Q: What does DFT-r2SCAN give for RuCo2NiSi8 (R3m) (-3% uniaxial strain along [11-20])?
A: The mean density of states in a window of roughly ±0.4 eV centred on E_F is 0.284 states/eV per atom, the E_strain is 5.765 meV per atom and the uniaxial stress σ (positive in tension) is -4.517 GPa.